Calculated properties

Formula	Case	Method	Remark	Effective U of the defect [eV]
interstitial O in a non-crystalline In-Ga-Zn mixed oxide (In:Ga:Zn = 4:1:1 by moles of metal)	at a site where it rests at charge 0 as a peroxide ion, with O bonded to Zn at 2.08 Å, In at 2.16 Å, and O bonded to In at 2.18 Å, In at 2.31 Å, Zn at 2.36 Å	HSE06 (relaxed in HSE06)	a learned potential made the glass; not checked against measurements, and a related check on crystals missed; one site in one model	-1.02